Q: What does r2SCAN+rVV10 give for cesium silver niobium selenide (Cs2AgNbSe4) in Fddd?
A: The modulus of rigidity (G) is 6.6 GPa, the Young's modulus (Y) is 17.7 GPa, the transverse contraction ratio is 0.33, the ρ_calc is 4.71 g/cm^3, the bulk modulus −V(∂P/∂V) is 16.7 GPa and the universal anisotropy index (5G_V/GR + KV/KR − 6) is 4.3.

Task: estimate the r2SCAN shifted to the HSE06 gap result for SmNaP2S6 in P21/c.
Answer: refractive index for 589 nm light polarised parallel to the b-axis 2.41, n (λ = 589 nm, E at 9° to a) 2.42 and RI at 589 nm (close to the ab-plane normal) 2.52

Q: What does r2SCAN+rVV10 give for IrTeSe4 in C2/m?
A: The DOS-weighted average of E − EF over occupied Se 4p states is -3.66 eV.

Q: What does r2SCAN+rVV10 give for C6H9ClN2O6P2 in P-1?
A: The formation energy is -0.77 eV atom⁻¹.

Task: estimate the r2SCAN+U result for lanthanum uranium oxide (LaU2O6) in P21.
Answer: average electron effective mass 9.30 m_0

Task: estimate the r2SCAN+rVV10 result for silver zinc indium telluride (AgZnInTe3) in Cm.
Answer: me*[010] 0.084 m_0, conduction-band effective mass normal to the (001) plane 0.094 m_0 and conduction-band effective mass along a 0.10 m_0

Q: What does r2SCAN give for the Sc-Rh-Sn compound Sc6RhSn2 in P-62m?
A: The bulk elastic modulus is 79 GPa.

Q: What does r2SCAN give for potassium copper protactinium sulfide (K2Cu2PaS4) in C2/m?
A: The me*[010] is 1.8 m_0 and the conduction-band effective mass along a is 2.2 m_0.